We ran HSE06 hybrid DFT on magnesium in an interstitial position in GaN (charge +2) and found that its distance from Mg to N (the 3 nearest N) is 2.02 Å, its stretching force constant between Mg and N (the 3 nearest N) is 6.0 eV/Å², its distance from Mg to Ga (the 3 nearest Ga) is 2.34 Å, its stretching force constant between Mg and Ga (the 3 nearest Ga) is 9.1 eV/Å², its distance from Mg to N (the 4th to 6th nearest N) is 2.41 Å and its stretching force constant between Mg and N (the 4th to 6th nearest N) is -1.0 eV/Å².